Calculated properties

Compound, Symmetry, System, Method, Remark, Result
w-GaN with Zn at 18.8% of the metal sites and charge-balancing vacancies at 6.25% of the N sites, -, "no applied stress, one SQS realization with cell contents Ga₃₉Zn₉N₄₅", r²SCAN, the same calculation in r2SCAN+rVV10 missed its lab check, optical permittivity perpendicular to c 5.82; optical permittivity along c 6.01
NbSi2, P6422, "(10-11) surface, outer planes as cut: Nb/NbSi/Si/Si at depths of 0.0/0.6/1.1/1.7 Å", rev-vdW-DF2, not checked against measurements, surface energy (at mid-range chemical potentials) 2.97 J/m2; surface energy (Si-poor limit) 2.89 J/m2; surface energy (Si-rich limit) 3.04 J/m2
LaF₃ (0001), -, "reaction La* + F* + H(Me2amd)(g) → La(Me2amd)* + HF(g) (Me2amd = N,N'-dimethylacetamidinate) at a top La atom (originally bonded to 9 F), A = 1.33 nm² per surface cell", HSE06-D3(BJ)//r2SCAN+rVV10, not checked against measurements, reaction energy of the ligand's uptake 0.72 eV
gaseous GeCl(OH)3, -, name: chlorotrihydroxygermane, ωB97X-D3(BJ), -, zero-point energy 1.165 eV; lowest harmonic wavenumber 77 cm-1; highest harmonic wavenumber 3896 cm-1